Calculated properties

When TaNbNiP (space group P2₁/m) is calculated with r2SCAN, the C11 is 399 GPa, the C12 is 165 GPa, the C13 is 154 GPa, the C22 is 401 GPa, the C23 is 172 GPa and the C33 is 355 GPa.

When C₁₆H₂₄N₆O₈ (space group P1̄) is calculated with r2SCAN+rVV10, the C44 is 20.1 GPa, the C55 is 26.3 GPa, the C66 is 7.3 GPa, the C14 is 10.9 GPa, the C15 is 17.0 GPa and the C16 is 6.7 GPa.

When neodymium orthochromite (space group Pnma) is calculated with r2SCAN+U, the C44 is 98.1 GPa, the C55 is 117 GPa and the C66 is 110 GPa.

When Y₂Te₅O₁₃ (space group P1̄) is calculated with r2SCAN+rVV10, the C45 is 2.5 GPa, the C46 is 2.0 GPa and the C56 is -2.9 GPa.

We ran r2SCAN on Ba₃Al₂Ge₄ (space group C2/m) and found that its C46 is -4.6 GPa.

We ran r2SCAN on TiV3C2P2 (space group P3m1) and found that its C11 is 381 GPa, its C12 is 113 GPa, its C13 is 160 GPa, its C33 is 413 GPa, its C44 is 214 GPa and its C14 is -3.2 GPa.

When C₁₃H₁₀Cl₂O₃S (space group P1̄) is calculated with r2SCAN+rVV10, the C45 is -2.1 GPa, the C46 is -0.5 GPa and the C56 is 0.1 GPa.

We ran r2SCAN on CoPt5 (space group C2/m) and found that its C11 is 336 GPa, its C12 is 195 GPa, its C13 is 204 GPa, its C22 is 399 GPa, its C23 is 161 GPa and its C33 is 393 GPa.

When Ca₂MnPd₃Sb₄ (space group P4̄m2) is calculated with r2SCAN, the C11 is 91.8 GPa, the C12 is 67.6 GPa, the C13 is 70.8 GPa, the C33 is 117 GPa, the C44 is 15.3 GPa and the C66 is 25.2 GPa.

We ran r2SCAN on Cs3AsO4 (space group Pnma) and found that its C11 is 46.6 GPa, its C12 is 24.1 GPa, its C13 is 24.9 GPa, its C22 is 43.8 GPa, its C23 is 22.3 GPa and its C33 is 42.9 GPa.

When C₁₂H₁₂N₁₀O₁₀S₂Zn (space group P1̄) is calculated with r2SCAN+rVV10, the C24 is 3.2 GPa, the C25 is -8.9 GPa, the C26 is 0.9 GPa, the C34 is 0.7 GPa, the C35 is 0.3 GPa and the C36 is 0.5 GPa.

When CaTi4O8 (space group P-1) is calculated with r2SCAN+U, the C24 is 4.8 GPa, the C25 is -3.3 GPa, the C26 is 24.3 GPa, the C34 is 2.2 GPa, the C35 is -3.5 GPa and the C36 is 3.3 GPa.

When Zr₆ZnO (space group P1̄) is calculated with r2SCAN, the C11 is 209 GPa, the C12 is 75.1 GPa, the C13 is 62.4 GPa, the C22 is 196 GPa, the C23 is 65.6 GPa and the C33 is 206 GPa.

We ran r2SCAN+rVV10 on C₈H₁₂FNO₄S (space group P1̄) and found that its C24 is 0.1 GPa, its C25 is 0.3 GPa, its C26 is 1.8 GPa, its C34 is -3.6 GPa, its C35 is -3.0 GPa and its C36 is 2.6 GPa.

When Sr₃SbAs₂ (space group P6̄2m) is calculated with r2SCAN+rVV10, the C11 is 73.2 GPa, the C12 is 31.9 GPa, the C13 is 21.2 GPa, the C33 is 74.3 GPa and the C44 is 24.6 GPa.

We ran r2SCAN on Mg2Si5N8 (space group Cc) and found that its C11 is 321 GPa, its C12 is 107 GPa, its C13 is 89.7 GPa, its C22 is 312 GPa, its C23 is 75.3 GPa and its C33 is 315 GPa.